Calculations on a (11-22)-oriented surface of LiSrPO₄ (No. 159) with r²SCAN (remark: perhaps lowered by a distortion) yield a surface formation energy of 0.96 J/m^2.
Calculations on GeNb₉O₉Br₂₀F (No. 8) with r²SCAN yield a shear modulus of 14 GPa and a Young's modulus E of 35 GPa.
Calculations on GeNb₃O₃Br₈F (No. 1) with r²SCAN yield a calculated direct band gap of 1.03 eV.
With Boltzmann equation in PET-MAD, on a structure that the potential relaxed and DFT didn't, we obtain for Tl₂Ag₄La₂Y₂Te₉ (No. 12) (temperature: 300) a relative coherence contribution to the lattice thermal conductivity at 300 K (BTE, machine-learned potential) of 35.52 %, a Γ_4ph/Γ_total of heat-carrying modes (300 K, BTE, ML potential) of 16.6 %, a Λ_50 at 300 K (phonon BTE, MLIP) of 4.6 nm, a MLIP lattice thermal conductivity in the a direction at 300 K from the phonon BTE of 0.31 W m-1 K-1, a b-axis lattice thermal conductivity at 300 K (machine-learned interatomic potential, phonon BTE) of 0.59 W m-1 K-1 and a lattice thermal conductivity along the c axis at 300 K (BTE, MLIP) of 0.28 W m-1 K-1.
Calculations on ZnAl₃GeN₅ (No. 4) with r²SCAN yield a calculated band gap of 3.66 eV.
Calculations on CuHg2AlTe4 (I-42m) (temperature: 600, bands: hse06, carriers: electrons, doping: 19) with perturbation theory (r²SCAN) yield an electronic contribution to the dielectric constant as entered in AMSET of 11.6.
With HSE, we obtain for Al₃(As₄O₆)(AsO₄)₃ (No. 218) a calculated band gap of 5.23 eV.
Calculations on K₂Cd₂W₂Te₄Br₃Cl₃ (No. 2) with r²SCAN+rVV10 yield a mass density of 5.50 g/cm^3, an energy relative to the most stable decomposition products of 46 meV per atom, a cohesive energy of 3.48 eV/atom and a density of states at the Fermi level of 0.04 per eV per atom.